First-principles data

Si32P4O74 model of phosphosilicate glass with one phosphorus atom per eight silicon atoms, one N2 molecule, at the minimum-energy site of one simulation cell, centre 3.25 Å from the closest atom of the guest-free glass, closest contact N···O = 3.13 Å
functional: rev-vdW-DF2 on r2SCAN+rVV10 geometries
remark: not checked against measurements; the glass is a bond-switching model
solution energy (from the free gas, negative if bound): -0.27 eV

the gas-phase dissociation HfF4⁻ → HfF3⁻ + F
functional: ωB97M-V//ωB97X-D3(BJ)
remark: not checked against measurements
dissociation energy at 0 K: 6.08 eV

the gas-phase dissociative ionization e⁻ + SnCl(NH2)2 → SnCl(NH2)⁺ + NH2 + 2 e⁻
functional: PBE0-D3(BJ)//ωB97X-D3(BJ)
remark: not checked against measurements
thermochemical threshold energy at 0 K: 10.16 eV

clean (-111)-oriented slab of monoclinic ZrO2, reaction Zr* + CH3OH(g) → Zr(OCH3)* + H* (on O) at a top Zr atom (originally bonded to 6 O), surface unit cell of 1.33 nm²
functional: ωB97M-V//r2SCAN+rVV10
remark: not checked against measurements
reaction energy of the ligand's uptake: -1.84 eV

hydroxylated (111)-oriented slab of bixbyite Y2O3 with 3.1 bridged OH groups per nm², surface Y atom (bonded to 6 O, and to Cl of the adsorbate; 1.2 Å below the adsorbate-free surface's top heavy atom) beside the adsorbed product of the step O-H* + HfCl4 → O-HfCl3* + HCl, θ = 0.52 nm⁻²
functional: HSE06 ΔSCF on r2SCAN+rVV10 geometries
remark: its lab check passed, but had no case like this; its calibration, in a metal, may not carry over; the product may have lower forms; less sure for a transition metal in a compound
core-level Y 3d5/2 binding energy (from the vacuum level of the adsorbate-free surface, calibrated to one measured line): 160.79 eV

BCl3 on Ir(111) bearing a (2×2) quarter layer of O at fcc sites, non-dissociative adsorption, θ = 0.98 nm⁻²
functional: r2SCAN+rVV10
remark: partly dissociated, with a bond stretched by over 18%; a bond of the surface opens
deformation energy of the surface: 2.09 eV
deformation energy of the adsorbate: 3.25 eV
interaction energy of the deformed adsorbate and surface: -7.54 eV
nonlocal dispersion term of the adsorption energy: -0.52 eV
zero-point energy change on adsorption: 0.02 eV
highest harmonic wavenumber of the adsorbate: 1265 cm-1

second intermediate in the aqueous oxidation of the In-P bond of In(OH)2(H2O)-PH2 (a cluster model of InP) by H2O2 with H3O⁺, 3 further explicit waters, etchant at 1 mol/L, its parts already together, multistep oxidation; at this point: with the bond whole and a new group other than water on the metal after the oxidant has split
functional: ωB97M-V/SMD//B3LYP-D4
In-P Wiberg bond order (bond to the leaving group): 0.64
intrinsic atomic orbital charge on the central In: 1.43 e
intrinsic atomic orbital charge on the leaving P: 0.81 e

HfSiO4 (space group I41/amd), vacancy of Hf, net spin 1 μB at charge -1 and 0 μB at charge -2
functional: HSE
remark: one charge is never the lowest (negative U)
transition level above valence band (-1/-2): 1.56 eV
transition level below conduction band (-1/-2): 5.68 eV

TiHN* → TiN* + H* on the N/Ti-terminated TiN(100) surface
functional: harmonic transition-state theory on RPBE//rev-vdW-DF2
log10 of the forward rate constant in s⁻¹ (200 °C): -1.1
log10 of the forward rate constant in s⁻¹ (300 °C): 1.4
log10 of the forward rate constant in s⁻¹ (400 °C): 3.2
log10 of the backward rate constant in s⁻¹ (300 °C, per site at unit coverages): 9.5

N,N'-dimethylacetamidinate transfer from adsorbed Al(CH3CH(CH2)CH3)(Me-amd) to the Al/Ni-terminated NiAl(110) surface leaving adsorbed Al(CH3CH(CH2)CH3), Me-amd: N,N'-dimethylacetamidinate
functional: harmonic transition-state theory on optB88-vdW//rev-vdW-DF2
remark: the same calculation in rev-vdW-DF2 missed its lab check on barriers; the saddle has no imaginary mode on a rigid slab
log10 of the forward rate constant in s⁻¹ (200 °C): 4.3
log10 of the forward rate constant in s⁻¹ (300 °C): 5.6
log10 of the forward rate constant in s⁻¹ (400 °C): 6.5
log10 of the backward rate constant in s⁻¹ (300 °C, per site at unit coverages): 10.1

free-standing (110) slab of tetragonal (P42/nmc) Hf0.5Zr0.5O2 with 6 cation layers, orientation given in the axes of a 3.6 × 3.6 × 5.2 Å cell, Hf planes alternating with Zr planes, 2 HF per surface, in-plane cell area 26 Å²
functional: HSE06 on r2SCAN+rVV10 geometries
remark: not checked against measurements
energy of the crystal that it was cut from relative to the bulk monoclinic (P21/c) phase: 124.8 meV per cation

B occupying an interstitial site at the CsCl-type RuAl Σ5 (210)/[001] symmetric tilt grain boundary, solute coverage 0.84 atoms/nm²
functional: PBEsol + Landauer transport
remark: the same calculation in r2SCAN missed its lab check on pure metals' clean boundaries; may not be converged
specific resistance added to the clean boundary's: 0.11 fΩ m²
specific resistance: 1.81 fΩ m²
mean electron reflection probability: 70.8 %
Landauer conductance per area: 0.3904 ×10¹⁵ S/m²